First-principles data

Crystal  System  Method  Remark  Result
β-Si3N4(0001) with 6.0 surface NH2 and 6.0 surface NH species per square nanometre  reaction N-H* + VCl4 → N-VCl3* + HCl (first ligand exchange), surface supercell of 1.50 nm²  rev-vdW-DF2//r²SCAN+rVV10  r2SCAN+rVV10 missed its lab check on barriers; a lower path may exist  E_a from the adsorbed state 0.95 eV; transition-state energy relative to the separated reactants 0.14 eV; overall reaction barrier, maximum energy rise from any state to a subsequent state, including product desorption 0.95 eV
a-SiO2 with a surface fluorine concentration of 4.1 at./nm²  etch step (*O)SiF3 + HF(g) + NH3(g) → *OH + NH3(g) + SiF4(g) (HF breaking the last Si-O back bond, with NH3 as the proton's relay; once the site has reacted with 2 HF), scission of the 1.60 Å bond at the Si with starting bonds Si-F 1.56, 1.57, 1.57 Å and Si-O 1.60 Å, in-plane cell area 1.45 nm²  HSE06-D3(BJ)//r²SCAN+rVV10 with a CCSD(T) cluster correction  r2SCAN+rVV10 missed its lab check on barriers; a barrierless path may exist; a higher saddle may lie on the way; a proton is already shared or passed in the adsorbed state; one patch of a glass that a learned potential made; one site of one small amorphous model; the saddle covers only a later part of the step; the surface is metastable, as it has a lower form  E_a (from the adsorbed state) 0.70 eV; effective barrier (largest energy rise from an earlier to a later state along the pathway, including desorption) 1.21 eV
H/Ge(100)-(2×1) with H-Ge-Ge-H dimers  etch step (*Ge)2(*GeH)GeBr + H2O(g) → (*Ge)2GeBr(OH) + *GeH2 (H2O breaking the Ge-Ge dimer bond), in-plane cell area of 1.28 nm²  HSE06-D3(BJ)//r²SCAN+rVV10  r2SCAN+rVV10 missed its lab check on barriers  E_a (from the adsorbed state) 1.39 eV; transition-state energy relative to the separated reactants 1.13 eV; reverse barrier 1.06 eV; ΔE‡_overall (maximum of E_j − E_i with state j after state i) 1.39 eV
otherwise clean Si(001)-2×1 at ε∥ = −3.0%  reaction SiH3* → SiH2* + H* (decomposition of an adsorbed fragment; the group's H moves to a surface Si atom that is three or more bonds from its site, and its Si atom bonds to a surface Si atom that is two bonds from its site) at the two atoms of one dimer (Si-SiH3 and Si-H), surface supercell of 2.22 nm²  HSE06-D3(BJ)//r²SCAN+rVV10  r2SCAN+rVV10 missed its lab check on barriers; a state with two lone dangling bonds may have a lower, spin-polarized form  energy barrier 0.96 eV; reverse barrier 1.49 eV
clean InN (10-10) facet  reaction Ga(C2H5)3(g) → Ga(C2H5)2* + C2H5* (dissociative adsorption; Ga(C2H5)2 goes to the N atom and C2H5 to the In atom) at two top atoms that face each other across a trough (bare In and bare N), surface supercell of 1.61 nm²  rev-vdW-DF2//r²SCAN+rVV10  r2SCAN+rVV10 missed its lab check on barriers  E_a from the adsorbed state 0.04 eV; transition-state energy relative to the separated reactants -1.76 eV; reverse barrier 0.32 eV
ZnSnO3 glass  reaction Zn-O + H2O → Zn-OH + H-O of one molecule with one Zn-O bond, one representative site: d(Zn–O) = 2.06 Å, attacked Zn neighbors 5 O, leaving O neighbors 2 Sn + 2 Zn, ∠Zn–O–X = 104°, 109°, 110° from this bond  PBE0-D3(BJ) on r²SCAN+rVV10 geometries  barely checked against measurements; a learned potential made the glass; other bonds change too; probably about 0.2 eV too low, to judge by coupled cluster on molecules; the search is unsure in glasses with a metal; the highest of 2 saddles; the H passes by way of another atom; a higher saddle may lie on the way  E_a (from the molecule's lowest state next to the bond) 0.38 eV
bare GaAs(111)A-(2×2)  reaction Ga(CH3)3(g) → Ga(CH3)2* + CH3* (dissociative adsorption; Ga(CH3)2 goes to the As atom and CH3 to the Ga atom) at two bonded surface atoms (bare Ga and bare As), surface supercell of 1.66 nm²  RPBE//r²SCAN+rVV10  r2SCAN+rVV10 missed its lab check on barriers  E_a from the adsorbed state 0.29 eV; transition-state energy relative to the separated reactants 0.57 eV; reverse barrier 0.55 eV; overall barrier height, largest energy difference between any state and a later, higher one 0.57 eV
Si0.5Ge0.5(100) surface with OH on the Si atom and H on the Ge atom of every dimer, on alternating sides of the dimer row  etch step (*GeH)(*Si)2Si(OH) + HF(g) + HF(g) → (*GeH)(*Si)SiF(OH) + *SiH + HF(g) (HF breaking the Si-Si back bond, with a second HF as the proton's relay), reacting Si initially bonded to O (1.66 Å), Si (2.35 Å), Si (2.36 Å) and Ge (2.47 Å), breaking the 2.35 Å bond, cell area 1.22 nm²  r²SCAN+rVV10  this method missed its lab check on barriers; one random arrangement of the alloy  E_a (from the adsorbed state) 1.42 eV; transition-state energy relative to the separated reactants -0.02 eV; activation energy of the reverse reaction starting from the adsorbed products 1.23 eV
otherwise bare AlN(10-10)  reaction H2(g) + C2H5* → H* + C2H6(g) (exchange with a surface group; the molecule's H atom bonds to the surface group's C atom, and the rest of the molecule stays on the surface) at a surface Al atom, H on an adjacent N, 1.23 nm² surface cell  RPBE//r²SCAN+rVV10  not checked against measurements  E_a from the adsorbed state 0.80 eV; transition-state energy relative to the separated reactants 0.74 eV; reverse reaction barrier relative to the adsorbed product state 1.20 eV
Ta(110) whose terrace holds 0.8 Br atoms per nm²  etch step *Ta + *Br → TaBr(g) (the Ta is an adatom, and takes Br from the terrace), cell area 1.23 nm²  rev-vdW-DF2//r²SCAN+rVV10  not checked against measurements; a higher saddle may lie on the way; its electronic state is in doubt  reaction barrier 0.38 eV
La2Hf2O7 glass  reaction La-O + H2O → La-OH + H-O of one molecule with one La-O bond, bond with the minimum transition-state energy among those sampled  r²SCAN+rVV10  barely checked against measurements; a learned potential made the glass; probably about 0.2 eV too low, to judge by coupled cluster on molecules; the search is unsure in glasses with a metal; the attacked bond doesn't fully break  E_a (from the molecule's lowest state next to the bond) 0.08 eV
amorphous InGaZnO4 with a surface OH concentration of 6.9 per nm²  reaction O-H* + O-AlMe(OiPr)* → (O)2Al(OiPr)* + CH4 (later ligand exchange; following O-H* + AlMe2(OiPr) → O-AlMe(OiPr)* + CH4; the grafted Al is bonded to two O of the surface), surface supercell of 1.16 nm²  HSE06-D3(BJ)//r²SCAN+rVV10  r2SCAN+rVV10 missed its lab check on barriers; one patch of a glass that a learned potential made; the ligand first passes to the surface, so it's no direct exchange  E_a, largest rise from a local minimum to a saddle point 2.06 eV